When a Zn atom (neighbours O at 1.93, 1.96 and 1.99 Å; H at 1.63 Å; nearest metal In at 3.12 Å; 1.63 Å from the defect) at an O vacancy holding two H (charge +2; as one H on metal and a hydroxyl; the missing O was bonded to 1 In, 1 Ga and 1 Zn; nearest metals Zn at 1.9 Å, Ga at 1.9 Å, In at 2.3 Å, Ga at 3.3 Å and In at 3.7 Å) in amorphous In-Ga-Zn-O (In:Ga:Zn = 3:2:1) is calculated with r2SCAN ΔSCF (remark: not checked against measurements; a learned potential made the glass; without the cell's charged background, about 0.2 eV higher per unit of positive charge), the core-level Zn 2p binding-energy shift (relative to its element's mean in the defect-free film) is 0.60 eV.